Calculated properties

* ordered Sn$_{0.5}$Si$_{0.5}$O$_2$ (C2): MACE-MPA-0+D3(BJ) (machine-learned potential) G$_H$ 15.32 GPa, E$_{VRH}$ 38.66 GPa, Poisson's ratio (Voigt–Reuss–Hill average) 0.262, isotropic aggregate V$_P$ 3.814 km s⁻¹, polycrystalline transverse sound velocity 2.167 km s⁻¹, Θ$_D$ (elastic) 274.3 K